Simulation summary

We ran rev-vdW-DF2 on the band of the bend of OH bonded to Si (mixed with the motion of the slab's own bonds; the lower in wavenumber of 2 such; 2 modes per cell) at the reacting site after the step O-SiMe3* + ZrCl4 → O-ZrCl3* + SiMe3Cl (earlier: SiMe3(NMe2) binds at O-H and loses NMe2 as HNMe2) on hydroxylated α-cristobalite SiO2(101) (single silanols, 4.9 OH/nm²) (cell area 1.6 nm²) (remark: not checked against measurements; the product may have lower forms; less sure, as it couples to atoms that were held) and found that its infrared intensity (per cell, field normal to the surface) is 98 km/mol.